Computed values

Q: What does hybrid DFT (HSE06) give for YSO (Cm)?
A: The enthalpy of formation is -2.42 eV per atom.